DFT results

We ran r²SCAN on Si at the Σ11 (113)[1-10] symmetric tilt grain boundary of fcc Ir (one solute atom per 0.86 nm²) (remark: this method missed its lab check) and found that its lowest segregation energy, referenced to a substitutional site in bulk Ir (negative values favour segregation) is -0.54 eV.